Calculated properties

a-SiO₂ slab with 4.1 surface OH per nm², reaction [CHO2]* + MoO2Cl2 → Cl* + [CHO2]MoO2Cl at a full inhibitor layer of HCOOH (bound by HCOOH + OH* → CHO2* + H2O; 4.1 per nm²), 1.45 nm² cell, gas at 10 Pa by transition-state theory on rev-vdW-DF2//r2SCAN+rVV10 (remark: not checked against measurements; an unconfirmed saddle; one patch of a glass that a learned potential made; the slab has a lower form; with estimated vibrations) => log10 of the net rate per site in s⁻¹, ignoring competing reactions (250 °C) -11.7, log10 of the net rate per site in s⁻¹, ignoring competing reactions (400 °C) -9.1, log10 of the net rate per site in s⁻¹, ignoring competing reactions (550 °C) -7.5